Computed values

DFT-r2SCAN gives CuGaSe2 (P3m1) (on the lattice of CuInSe2) an average nearest-neighbor distance ⟨dNN⟩ of 2.449 Å and an average Ga-site bond length (4 nearest neighbors) of 2.543 Å.

DFT (LDA) predicts that TiRhPtIn (No. 119) has a density of electronic states g(E) within roughly 0.2 eV on either side of the Fermi level of 0.518 states/eV per atom and an avg. Fermi velocity vF of 2.397 10⁵ m/s.

BEEF-vdW gives Cu₂Sb (No. 225) a formation energy per atom of 0.15 eV atom⁻¹. As measured, Cu2Sb (P4/nmm) has a formation enthalpy of -2.75 kcal/mol.

DFT-PBEsol predicts that Nb2Zn (I4/mcm) has a lowest zone-center optical phonon frequency (negative if imaginary) of 102.8 1/cm.

DFT-HSE06 gives Ba₂Zn₂AsSbF₂ (No. 99) (uniaxial strain ε = -1% along [100]) a computed Eg of 0.55 eV.

GLLB-SC gives anatase HfO₂ (uniaxial ε_[001] = +2%, ε⊥ = 0) a computed Eg of 7.64 eV. Measurements on unstrained HfO2 (monoclinic, P21/c) find a band gap of 5.7 eV.

DFT-HSE06 predicts that orthorhombic Cu₃Ge (uniaxial strain ε = -1.5% along [001]) (remark: without LO-TO splitting) has a top zone-centre optical mode of 230 1/cm.

DD-r2SCANH predicts that Ti2PtNiGe2 (R3m) (-2% uniaxial strain along [0001]) has a computed Eg of 1.13 eV.

HSE06+D3(BJ) gives CdI2-type SnSe₂ a computed minimum vertical band gap of 1.879 eV. Experimentally, SnSe2 (P-3m1) has a smallest direct gap of 1.97 eV (CdI2 type, single crystal, 77 K, allowed direct transitions, optical absorption edge).

DFT-HSE06 gives NaCaP (P4/nmm) a computed minimum vertical band gap of 2.176 eV.

DFT-r2SCAN predicts that ordered Mg₀.₅Zn₀.₅SiAs₂ (No. 7) has a CBM effective mass of 0.31 m0.

DFT (LDA) gives Hf₃S₄Te₂ (No. 12) (biaxially strained by +2% in the (100) plane) a density of electronic states g(E) within roughly 0.2 eV on either side of the Fermi level of 0.147 states/eV per atom.